Calculated properties

With r2SCAN ΔSCF, we obtain for an O atom (neighbours Ga at 1.86 Å (which has 4 O), In at 2.05 Å (4 O), In at 2.37 Å (6 O); 2.42 Å from the defect) at an O vacancy (charge 0; the missing O was bonded to 2 In and 1 Ga; nearest metals In at 1.6 Å, Ga at 1.6 Å, In at 2.3 Å, In at 3.2 Å and Ga at 3.5 Å) in amorphous In-Ga oxide (In:Ga = 3:1) (remark: not checked against measurements; a learned potential made the glass) a core-level O 1s binding-energy shift (relative to its element's mean in the defect-free film) of 0.23 eV.
With PBEsol, we obtain for a suspended (110)-oriented film, 1.84 nm in thickness, of Ni (Fm-3m, #225) (15-atomic-layer-thick film) (remark: this method missed its lab check on elements' work functions) a work function of 4.63 eV.
Calculations on the gas-phase abstraction Cu(hfac)(vtms) + H → Cu(Si(CH2)(CH3)2(CHCH2))(hfac) + H2 (hfac: hexafluoroacetylacetonate, vtms: vinyltrimethylsilane, SiC5H12) with transition-state theory with Eckart tunneling on PW6B95-D3(BJ)//ωB97X-D3(BJ) (remark: not checked against measurements) yield a log10 of the rate constant in cm³ molecule⁻¹ s⁻¹ (100 °C, high-pressure limit) of -14.5, a log10 of the rate constant in cm³ molecule⁻¹ s⁻¹ (200 °C, high-pressure limit) of -13.8, a log10 of the rate constant in cm³ molecule⁻¹ s⁻¹ (300 °C, high-pressure limit) of -13.2 and a log10 of the rate constant in cm³ molecule⁻¹ s⁻¹ (400 °C, high-pressure limit) of -12.8.
Calculations on a surface O atom (bonded to H and In, and to Hf of the adsorbate; 0.5 Å above the adsorbate-free surface's top heavy atom) beside reacted Hf(NEtMe)4 (turned into C12H33HfN4 (with H from the slab, on O)) on hydroxylated (111) surface of bixbyite-type In2O3 with a bridging OH coverage of 3.4 nm⁻² (surface concentration Γ = 0.56 nm⁻²) with r2SCAN ΔSCF on r2SCAN+rVV10 geometries (remark: its lab check passed, but had no case like this; other products may be lower) yield a core-level O 1s binding energy (from the vacuum level of the adsorbate-free surface, calibrated to one measured line) of 535.88 eV, a core-level O 1s binding-energy shift (relative to the substrate's own line) of 2.01 eV, an initial-state part of the O 1s shift (relative to the substrate's own line) of 0.94 eV and a final-state (screening) part of the O 1s shift (relative to the substrate's own line) of 1.07 eV.
Calculations on a Ga atom (bonded to 5 O; to 4 O without the defect; 3.10 Å from the defect) at an O vacancy with one H 2.9 Å away (charge -1; as H on metal; the missing O was bonded to 3 Ga; the metals nearest to the vacant site are Ga at 1.6 Å, Ga at 1.6 Å, Ga at 2.1 Å, Ga at 3.4 Å and Ga at 3.4 Å) in Ga-Zn-O in the amorphous phase (Ga:Zn at. ratio 5:1) with HSE06 on r2SCAN geometries (remark: such values missed their lab check; a learned potential made the glass; metals trap two of the electrons) yield a quadrupole coupling C_Q of ⁷¹Ga of -13.6 MHz.
With r2SCAN ΔSCF on r2SCAN+rVV10 geometries, we obtain for a C atom (in C6H18N3V; bonded to 3 H and N; one of 6 alike) of the adsorbed product of the step Si-H* + V(NMe2)4 → Si-V(NMe2)3* + HNMe2 on Si(100)-(2×1), with one H on each dimer atom (coverage 0.85 per nm²) (remark: not checked against measurements; the product may have lower forms) a core-level C 1s binding-energy shift (relative to C bonded to 4 H in gaseous CH4) of -0.23 eV, an initial-state part of the C 1s shift (relative to C bonded to 4 H in gaseous CH4) of 1.87 eV and a final-state (screening) part of the C 1s shift (relative to C bonded to 4 H in gaseous CH4) of -2.10 eV.
Calculations on SiC (F-43m) (in uniaxial strain normal to (111), lateral lattice held) with RPBE (remark: not checked against measurements) yield an ideal strength in uniaxial strain (first peak of the true stress) of 42.5 GPa and an engineering tensile strain at the peak stress of 15 %.
With HSE06 ΔSCF on r2SCAN+rVV10 geometries, we obtain for a Cl atom (in CH3AlCl; bonded to Al, and to Zr of the surface; accepting an H bond from O) of the adsorbed product of the step O-H* + AlMe2Cl → O-AlMeCl* + CH4 on hydroxyl-covered monoclinic ZrO2(001) with a bridging OH density of 7.5 × 10¹⁴ cm⁻² (surface concentration Γ = 0.93 nm⁻²) (remark: not checked against measurements; the product may have lower forms) a core-level Cl 2p3/2 binding-energy shift (relative to Cl bonded to Al in gaseous AlMe2Cl) of -1.91 eV.
Calculations on OH on CN-precovered Ir(111) (6.8 CN/nm²) (surface cell area 1.03 nm²) with rev-vdW-DF2 (remark: this method missed its lab check on clean surfaces; the layer rearranges into a higher form than its reference, and a lower one may exist; the search may have missed a lower arrangement of the layer) yield a formation energy (against H2O(g) and H2(g)) of 0.40 eV and a change in adsorption energy from the clean surface (positive if weaker) of 0.20 eV.
With DD-PBE0 on HSE06 geometries, we obtain for Be_{Al} in wurtzite AlN (P6_3mc, #186) (charge 0, spin 1/2, about C3v symmetry, nucleus: Al with 4 N at 1.88 to 1.91 Å, 3.75 Å from the atom with the most spin, mean of 6 alike) a quadrupole coupling eQVzz/h of ²⁷Al of 2.66 MHz and a net spin on the atom (in its Voronoi cell) of 0.000 electrons.
Calculations on the etch step (*Ge)2(*SiH)Ge(OH) + H2O(g) + H2O(g) → (*Ge)(*SiH)Ge(OH)2 + *GeH + H2O(g) (H2O breaking the Ge-Ge back bond, with a second H2O as the proton's relay) on dimerized Si0.5Ge0.5(100)-(2×1) with all dimer atoms singly capped by hydrogen (1.22 nm² surface cell) with transition-state theory on r2SCAN+rVV10 (remark: this method missed its lab check on barriers; one random arrangement of the alloy) yield a log10 of the rate constant of crossing the barrier in s⁻¹ (from the adsorbed state, 25 °C) of -17.3, a log10 of the rate constant of crossing the barrier in s⁻¹ (from the adsorbed state, 250 °C) of -5.2 and a log10 of the rate constant of crossing the barrier in s⁻¹ (from the adsorbed state, 600 °C) of 1.3.
Calculations on interstitial N in wurtzite ZnO (P63mc) (charge 0, spin 1/2, about Cs symmetry, nucleus: O with 4 Zn at 1.95 to 1.99 Å, 3.75 Å from the atom with the most spin, mean of 2 alike) with r2SCAN on HSE06 geometries yield a quadrupole coupling eQVzz/h of ¹⁷O of 1.26 MHz and a net spin on the atom (in its Voronoi cell) of 0.006 electrons.
With RPBE ΔSCF on r2SCAN+rVV10 geometries, we obtain for an F atom (bonded to 2 W of the surface; one of 2 alike) of reacted hexafluorobutadiene (split into 3 × F (on W) and C4F3 (on W)) on clean W(110) (surface concentration Γ = 0.88 nm⁻²) (remark: not checked against measurements; other products may be lower) a core-level F 1s binding-energy shift (relative to F bonded to C in gaseous C4F6, a weighted mean over 6 such atoms, after adding the adsorbate-free surface's work function) of -5.18 eV.
With rev-vdW-DF2, we obtain for the bond scission of adsorbed CHCHCH that gives CHCHC* and H* on rhodium (100) (remark: not checked against measurements) a reaction energy (each species adsorbed separately) of 0.27 eV.
With DD-RSH-CAM, we obtain for Ca_{Mo} in 3R-MoS2 (R3m, #160) (remark: a further charge may be stable) a highest stable charge of 0.00 e.
Calculations on polar orthorhombic (Pca21) Hf0.5Zr0.5O2 with Sn on 6.25% of the cation sites ((111) film at +2% biaxial strain, one quasi-random Hf15Zr15Sn2O64 cell, single domain, axis 1 the long one and 3 along the polarization as counted from fluorite) with LDA (remark: not checked against measurements) yield a piezoelectric constant e33 of -1.92 C/m², a piezoelectric constant e31 of -2.63 C/m², a piezoelectric constant e32 of -1.95 C/m², a piezoelectric constant e15 of -0.41 C/m² and a piezoelectric constant e24 of 0.64 C/m².
Calculations on layered hexagonal ZnO, held flat, with Ce substituted on 4.17% of cation sites and 4.17% of cation sites left vacant for charge compensation (unstressed, disorder represented by a single Zn44Ce2O48 quasirandom cell) with LDA (remark: not checked against measurements) yield an energy relative to the wurtzite phase of 128.4 meV per formula unit.
With HSE06, we obtain for the Zn_{Ga}–Li_{i} pair in monoclinic Ga2O3 (charge state +1, total spin 1/2, Ga site with CN = 4 (avg. Ga–O 1.84 Å), point group ≈ C1) a net spin on all the Ga atoms of -0.02 electrons, a net spin on all the Li atoms of 0.00 electrons, a net spin on all the O atoms of 1.02 electrons and a net spin on all the Zn atoms of 0.00 electrons.
Calculations on the La_{Zr}–Ta_{Hf} pair in HfZrO4 (Pc, #7) (polar orthorhombic phase, Hf and Zr in alternate (001) planes, charge -1, spin 1/2, about C1 symmetry, nucleus: Zr with 7 O at 2.04 to 2.26 Å, 3.45 Å from the atom with the most spin) with r2SCAN on HSE06 geometries (remark: hardly checked against measurements for such a metal; the isotropic part is numerically unsure by about 3 MHz; the isotropic part lacks core polarization; in a test radical the isotropic part was over 25% off the all-electron value) yield an isotropic ⁹¹Zr hyperfine coupling a of -5.66 MHz.
Calculations on a Ga atom (neighbours O at 1.81, 1.87 and 1.87 Å; nearest metal Ga at 2.92 Å; 2.26 Å from the defect) with the most spin in its sphere at an O vacancy holding one H (charge 0; as H on metal; the missing O was bonded to 2 Ga and 1 Zn; nearest metals Ga at 1.7 Å, Zn at 2.0 Å, Ga at 2.3 Å, Zn at 3.0 Å and Zn at 3.4 Å) in low-density amorphous structure of InGaZnO4 at 5.24 grams per cubic centimetre with HSE06 on r2SCAN geometries (remark: not checked against measurements; a learned potential made the glass; it may ionize in a larger cell; this method's Ga and In couplings were 30 to 70% too small in two measured radicals; the isotropic part lacks core polarization; this form is never the stable one in HSE06) yield an isotropic ⁶⁹Ga hyperfine coupling of 995 MHz, a principal ⁶⁹Ga hyperfine value (smallest in size) of 939 MHz, a principal ⁶⁹Ga hyperfine value (middle in size) of 942 MHz and a principal ⁶⁹Ga hyperfine value (largest in size) of 1103 MHz.
With HSE06-D3(BJ)//r2SCAN+rVV10 with a CCSD(T) cluster correction, we obtain for the etch step (*N)2(*NH)SiH + HF(g) → (*N)2SiHF···*NH2 (HF adding across the Si-N back bond (to *NH)) on β-Si3N4 (0001) slab, Si-H coverage 6.0 nm⁻² and NH coverage 6.0 nm⁻² (1.50 nm² surface cell) (remark: not checked against measurements) an adsorption energy before reaction (negative if bound) of -0.44 eV and a reaction energy (from the separated reactants to the product) of 0.11 eV.
With RPBE//r2SCAN+rVV10, we obtain for the reaction CH3* + H* → CH4(g) (recombinative desorption) at two bonded surface atoms (Ga-CH3 and N-H) on otherwise clean GaAs(110) (1.35 nm² cell) (remark: not checked against measurements) a reaction energy (to the separated products) of 0.41 eV, a reaction energy (to the adsorbed products, before desorption) of 0.53 eV and a desorption energy of the gaseous product of -0.13 eV.
Calculations on the Si2H6* + Cl* → SiH3SiH2* + HCl* step on Si-terminated NbSi2(10-12) bearing a Cl precoverage of 9.1 atoms per nm² (surface cell area 1.53 nm²) with harmonic transition-state theory on RPBE//rev-vdW-DF2 (remark: the surface itself rearranges; the layer rearranges into a lower form than its reference; the layer rearranges into a higher form than its reference, and a lower one may exist; an adsorbed state may be short-lived; the layer has a lower arrangement that the search missed; the barrier may be too high, as the path starts above the reactants' lowest state; the search may have missed a lower arrangement of the layer; may include a further rebuilding of the surface) yield a log10 of the backward rate constant in s⁻¹ (300 °C, per site at unit coverages) of 0.8.
When VSi2 (P6222) is measured, a = 4.56, c = 6.36 Å (C40). Calculations on VSi2 (P6222) (C40 structure) with r2SCAN yield a lattice constant a of 4.531 Å and a lattice constant c of 6.324 Å.
Calculations on a Zn atom (bonded to 4 O; 3.47 Å from the defect) at an O vacancy holding one H (charge +1; as H on metal; the missing O was bonded to 2 In and 2 Ga; nearest metals Ga at 1.9 Å, Ga at 2.2 Å, In at 2.4 Å, In at 2.4 Å and Zn at 3.5 Å) in a-In–Ga–Zn–O with cation ratio In:Ga:Zn = 2:3:1 with r2SCAN (remark: such values missed their lab check; a learned potential made the glass) yield a quadrupole coupling C_Q of ⁶⁷Zn of 26.2 MHz and a field-gradient asymmetry η of 0.86.
Calculations on the reaction MoH2Cp2* → MoHCp2* + H* on Mo(321) precovered with 10.8 H per nm² (surface cell area 1.67 nm²) with RPBE//rev-vdW-DF2 (remark: an adsorbate's ring lies on the surface, and has nearly left its metal) yield an activation barrier from the adsorbed reactant of 0.09 eV.
With LDA, we obtain for defective rutile TiO2 with 4 Ti substituted by Sb and 1 additional Ti atom removed in a cell of 12 formula units (lowest arrangement found, stress-free, space group Pmm2, the ideal rutile cell's axes a ≤ b) (remark: not checked against measurements; the rutile cell can't hold a distortion that may lower it; undoped rutile TiO2 comes out much too soft; includes local shifts around the defects) a mean polar displacement of Ti along a of 0.000 Å, a mean polar displacement of Ti along b of 0.000 Å and a mean polar displacement of Ti along c of 0.041 Å.
Calculations on the Cd_{Ga}–Zn_{Ga} pair in wurtzite GaN (P6_3mc, #186) (net magnetization 2 μB (q = 0), 1 μB (q = -1)) with HSE06 (remark: such values missed their lab check) yield an effective phonon energy (charge 0, along the 0/-1 configuration coordinate) of 27 meV, a relaxation energy (charge -1, from the geometry of charge 0) of 0.40 eV, a Huang Rhys factor (charge -1, from the geometry of charge 0) of 8.8, an effective phonon energy (charge -1, along the 0/-1 configuration coordinate) of 35 meV and an emission width at 0 K (electron capture at charge 0) of 0.36 eV.
Calculations on TaF adsorbed on F-precovered (8.6 nm⁻²) Al-terminated Al3Ta(110) (surface cell area 1.4 nm²) with optB88-vdW//rev-vdW-DF2 (remark: the same calculation in rev-vdW-DF2 missed its lab check on clean surfaces; the surface itself rearranges; the layer rearranges into a higher form than its reference, and a lower one may exist) yield a formation energy (against Ta(s), HF(g) and H2(g)) of 0.03 eV and a change in adsorption energy from the clean surface (positive if weaker) of 0.30 eV.
Calculations on an O atom (bonded to 4 Zn; 2.61 Å from the defect) at an O vacancy with one H 2.5 Å away (charge -1; as H on metal; the missing O was bonded to 1 In and 3 Zn; the metals nearest to the vacant site are Zn at 1.5 Å, Zn at 1.7 Å, In at 2.1 Å, Zn at 2.1 Å and Zn at 3.1 Å) in In-Zn-O in the amorphous phase (In:Zn at. ratio 1:3) with r2SCAN (remark: not checked against measurements; a learned potential made the glass; it may ionize in a larger cell; metals trap two of the electrons, and in HSE06 such forms are almost never as stable as charge +1; without the cell's charged background, about 0.2 eV higher per unit of positive charge; with the core hole its sign may differ) yield an initial-state O 1s binding-energy shift (relative to its element's mean in the defect-free film) of 0.52 eV and an initial-state O 1s binding-energy shift (relative to the same atom without the defect) of -0.08 eV.
With HSE06, we obtain for Hg_{Ti} in rutile TiO2 (net magnetization 1 μB (q = +1), 0 μB (q = 0)) (remark: one charge is never the lowest (negative U); depends on the cell's size; such values missed their lab check) a relaxation energy (charge +1, from the geometry of charge 0) of 0.87 eV, a Huang Rhys factor (charge +1, from the geometry of charge 0) of 21, an effective phonon energy (charge +1, along the +1/0 configuration coordinate) of 33 meV, a relaxation energy (charge 0, from the geometry of charge +1) of 0.94 eV, a Huang Rhys factor (charge 0, from the geometry of charge +1) of 23 and an effective phonon energy (charge 0, along the +1/0 configuration coordinate) of 33 meV.
With r2SCAN+rVV10, we obtain for the band of the antisymmetric C-H stretch of CH3 bonded to O (2 modes per cell) at the reacting site after the step MeOH → OMe* + H* (MeOH dissociates at a bond to H) on Ru(0001) surface with a (2×2) overlayer of O in hcp hollows at 0.25 ML coverage (cell area 1.0 nm²) (remark: not checked against measurements; the product may have lower forms) an infrared intensity (per cell, field normal to the surface) of 0.0 km/mol.